Calculated properties

compound  symmetry  theory  number of 4p electrons per arsenic atom in filled states  mean energy of the filled arsenic 4p states measured from the valence band edge [eV]  number of 2p electrons per oxygen atom in filled states  mean energy of the filled oxygen 2p states measured from the valence band edge [eV]  number of 2p electrons per fluorine atom in filled states  mean energy of the filled fluorine 2p states measured from the valence band edge [eV]
AsFO₄Th  C2/m  r2SCAN meta-GGA  1.1  -4.33  4.8  -1.96  5.5  -2.69